First-principles data

| Crystal | Space group | Case | Method | Result |
|---|---|---|---|---|
| CaHfSb2 | R3m | on the lattice of CaTiSb2 | DFT-r2SCAN | ⟨d_NN⟩ 2.928 Å; ⟨d_NN⟩ (Hf site, 6-fold coordination) 2.881 Å |
| NaGaSiO4 | I-4 | - | DFT (LDA) | average volume per atom 12.8 Å³ per atom |
| AlB2N3 | P-4m2 | - | DFT-HSE06 | cell parameter a 2.699 Å; lattice constant c 11.84 Å; ρ_calc 3.489 g cm⁻³; ⟨d_NN⟩ 1.657 Å; smallest first-neighbour distance of nitrogen 1.605 Å; maximum first-shell bond length around nitrogen 1.808 Å |
| Hg2Zn3SeTe4 | R3m | - | DFT-PBEsol | elastic stiffness coefficient c44 16.78 GPa; Voigt-Reuss-Hill Poisson ratio ν_VRH 0.326; v_L (polycrystal) 3.308 km s⁻¹; polycrystalline shear wave velocity 1.680 km s⁻¹; Debye temperature Θ_D from the average sound velocity 181.7 K |